First-principles data

With DFT-r2SCAN, we obtain for cubic W$_{7}$Ti (No. 229) a shear modulus of 132 GPa and a modulus of elasticity of 345 GPa.

Calculations on monoclinic InCoLa$_{4}$ (No. 12) with DFT (LDA) yield a shear modulus of 17 GPa and a modulus of elasticity of 45 GPa.

With r2SCAN+U, we obtain for Cu8Al15SbO32 (C2/m) a shear modulus of 84 GPa and a modulus of elasticity of 219 GPa.

With r2SCAN+U, we obtain for triclinic Sr$_{4}$Mg$_{3}$CdCo$_{4}$P$_{8}$O$_{32}$ (No. 1) a shear modulus of 46 GPa and a modulus of elasticity of 118 GPa.

With r2SCAN+rVV10, we obtain for HfSiTe (P4/nmm) a shear modulus of 43 GPa and a modulus of elasticity of 103 GPa.

Calculations on cubic MgBi$_{2}$S$_{4}$ (No. 227) with r2SCAN+rVV10 yield a shear modulus of 20 GPa and a modulus of elasticity of 53 GPa.

Calculations on hexagonal MoW$_{3}$Se$_{8}$ (No. 187) with r2SCAN+D4 yield a shear modulus of 35 GPa and a modulus of elasticity of 85 GPa.

With DFT-r2SCAN, we obtain for orthorhombic LaGeSb (No. 63) a shear modulus of 41 GPa and a modulus of elasticity of 103 GPa.

With DFT-r2SCAN, we obtain for CaV3O8 (P21/m) a shear modulus of 47 GPa and a modulus of elasticity of 118 GPa.

With r2SCAN+rVV10, we obtain for monoclinic Na$_{3}$GeTe$_{3}$ (No. 14) a shear modulus of 10 GPa and a modulus of elasticity of 26 GPa.

Calculations on tetragonal Ni$_{3}$Fe$_{4}$ (No. 139) with DFT-r2SCAN yield a shear modulus of 61 GPa and a modulus of elasticity of 165 GPa.

With DFT-r2SCAN, we obtain for PtSnS (Pca21) a shear modulus of 68 GPa and a modulus of elasticity of 172 GPa.

Calculations on monoclinic TaMnCa$_{2}$O$_{6}$ (No. 11) with r2SCAN+U yield a shear modulus of 85 GPa and a modulus of elasticity of 217 GPa.

Calculations on rhombohedral NiBa$_{3}$O$_{4}$ (No. 148) with r2SCAN+U yield a shear modulus of 34 GPa and a modulus of elasticity of 90 GPa.

Calculations on Ni13Ga3Ge6 (P3121) with DFT-r2SCAN yield a shear modulus of 69 GPa and a modulus of elasticity of 184 GPa.

Calculations on rhombohedral Ti$_{11}$B$_{24}$As (No. 166) with DFT-r2SCAN yield a shear modulus of 254 GPa and a modulus of elasticity of 570 GPa.